Crystal  Symmetry  Functional  Result
AcRh2Sn  R-3m  r²SCAN  interband ε2 at 3 eV 13; interband ε2 at 5 eV 6.0
Cu2SbTe  P-6m2  r²SCAN  interband ε2 at 3 eV 6.7; interband ε2 at 5 eV 7.0
Ge5SbTe4  I4/mmm  r2SCAN+rVV10  interband ε2 at 0.5 eV 93; interband ε2 at 0.75 eV 88; interband ε2 at 1 eV 88; interband ε2 at 1.25 eV 133; interband ε2 at 1.5 eV 89; interband ε2 at 2 eV 31
SnAl4Au3Y2  P-4m2  r²SCAN  interband ε2 at 3 eV 16; interband ε2 at 5 eV 6.7